Computed values

When RuSi₂V₅ (P4̄m2, no. 115) is calculated with r²SCAN, the volume is 12.7 Å³/atom.
We ran optB86b-vdW on H₄MgNa₂ (I4/mmm, no. 139) (remark: doubtful) and found that its mean electron mass is 0.59 m_e.
When C₂InLa₆Sb (Fm3̄m, no. 225) is calculated with MACE-MPA-0 (machine-learned potential), the longitudinal speed of sound in a polycrystal is 3.712 km/s, the transverse speed of sound in a polycrystal is 2.014 km/s and the elastic Debye temperature is 222.1 K.
We ran HSEsol on ClH (Pnma, no. 62) (under 6 GPa) and found that its calculated band gap is 6.68 eV.
We ran r²SCAN on Ba₆BiCdSb (P6̄, no. 174) and found that its density is 5.237 g/cm³, its mean distance to the nearest neighbour is 3.623 Å, its lattice constant a is 9.276 Å, its lattice constant c is 5.392 Å and its mean distance from the Cd site to its 9 nearest neighbours is 3.704 Å.
We ran GFN1-xTB (tight binding) on AlB₅N₄P₂ (R3, no. 146) (biaxially strained by -0.5% in the (0001) plane) and found that its hole mass (harmonic mean over directions) is 0.628 m_e, its energy relative to the unstrained cell is 0.723 meV/atom and its mean in-plane stress, positive in tension is -2.542 GPa.
In experiments on Sr2IrO4 (I4/mmm), a = 3.89, c = 12.92 Å (K2MgF4 type). When Sr2IrO4 (I4/mmm) is calculated with r²SCAN, the lattice constant a is 3.913 Å, the lattice constant c is 12.66 Å, the density is 7.394 g/cm³ and the mean distance to the nearest neighbour is 2.118 Å.
We ran GGA-PBEsol on Pd2CuGa (P4/mmm) (+0.8% biaxial strain in the (001) plane) and found that its volume is 13.6 Å³/atom.